r2SCAN+rVV10 run on clean c-TaN(100) with a distorted structure, surface Ta atom (bonded to 5 N, and to O of the adsorbate; 0.6 Å below the adsorbate-free surface's top heavy atom) beside intact adsorbed H2O2, surface coverage 0.65 nm⁻² (remark: the thin slab distorts; the surface is metastable, as it has a lower form; at best metastable, as a reacted form is lower) finished: shortest Ta-N bond distance = 2.20 Å, d_max(Ta–N) = 2.31 Å, surface–adsorbate Ta–O bond length = 2.26 Å
r2SCAN+rVV10 run on Mo(110), with half a layer of O in threefold hollows (2×1), Ta atom (in C8H24N4Ta; bonded to 4 N, and to 2 O of the surface) of reacted Ta(NMe2)5 (split into C8H24N4Ta (on Mo and O) and C2H6N (on Mo)), coverage 0.89 per nm² (remark: other products may be lower) finished: shortest Ta-N bond distance = 2.01 Å, d_max(Ta–N) = 2.24 Å, minimum Ta–O bond distance to the substrate = 2.18 Å, longest Ta–O bond length to the surface = 2.19 Å, height relative to the topmost heavy atom of the surface before adsorption = 2.1 Å
r2SCAN+rVV10 run on gaseous (tert-butylimido)tris(ethylmethylamido)tantalum (Ta(NtBu)(NEtMe)3), Ta atom (bonded to 4 N), isolated molecule finished: shortest Ta-N bond distance = 1.78 Å, d_max(Ta–N) = 2.02 Å